rVV10 gives a nanosheet of GaSF in R3m (3 ML) a cleavage energy of 1.0 J/m².
DFT (r2SCAN) gives the point defect Zr$_{\mathrm{Ru}}$ in rutile-type ruthenia (1 of 8 replaced) a substitution energy of -6.2 eV.